Computed values

* MgSnS2, nanosheet, +1% uniaxial strain along the shortest lattice vector: PBE+rVV10L (remark: doubtful) electron affinity (EA) 4.61 eV